Calculated properties

[HISS] RuCo2Ni2 (No. 12): density of states within about 0.2 eV of the Fermi level = 0.308 states/eV per atom, spin polarisation near the Fermi level = -32.39 %, largest spin moment on one atom = 1.964 μB
[MACE-MPA-0 (machine-learned potential)] AuCd-type MoPt: volume = 15.2 Å³ per atom